Simulation summary

delta′-LiAl3 by PBE -> lattice constant a 4.030 Å, density 2.231 g/cm³, mean distance to the nearest neighbour 2.849 Å, shortest distance from Al to its first shell of neighbours 2.849 Å, longest distance from Al to its first shell of neighbours 2.849 Å [experimental value: a = 4.01 Å (δ' (L12))]